Simulation summary

α-gallium sesquioxide(0001) surface (space group No. 167), 4.5 Å thick film
functional: HSE06@PBE
computed bandgap: 4.12 eV
lab value: bulk Ga2O3 (α, corundum, R-3c): band gap = 5.1 eV

ordered In₀.₂₅Ga₀.₂₅Al₀.₅N(1 0 0) surface (space group No. 82), 6.8 Å thick film
functional: HSEsol
computed bandgap: 0.87 eV

Al5BN4P2 (space group P3m1), Se substituting for P (3-fold site), 1 in 8
functional: LDA
ΔE_sub: 1.31 eV

CoPt₂NiSi₂ (space group No. 160), substitutional Zn on the Si site (next to 1 Co, 3 Ni and 3 Pt), x_Zn = 12.5%
functional: r²SCAN
lattice parameter a: 3.834 Å
unit-cell parameter c: 19.42 Å
average nearest-neighbor distance at the 7-coordinate dopant site: 2.444 Å
relative variation of the volume per atom: 0.451 %

beta-NaFeO2-type lithium selenoindate(0 1 0) surface, 8.4 Å thick film
functional: PBEsol+D3(BJ)
ionization energy: 6.02 eV

alpha-germanium(II) telluride(11-20) surface (space group No. 160), 8.4 Å thick film
functional: r²SCAN
mean NN distance: 2.758 Å
geometric slab thickness excluding atomic radii: 6.402 Å
minimum interatomic distance: 2.739 Å

HfSnO₄(0 1 0) surface (space group No. 11), 5.2 Å thick film
functional: GGA-PBEsol
ionization energy: 6.20 eV

vacancy-ordered double perovskite cesium hexachlorotellurate(IV)
functional: GGA-PBE
mean clamped-ion dielectric constant: 3.037